Simulation summary

Compound  Symmetry  Case  Theory  Volume [Å³ per atom]
SrMg2N2  P-3m1  +1.5% uniaxial strain parallel to [1-100]  AM05  14.4
AuAg4  Immm  -  AM05  16.7
Mo3N  R-3c  -  HISS  12.8
BaPdGe3  I4mm  under an applied pressure of 2 GPa  r2SCAN-L  21.6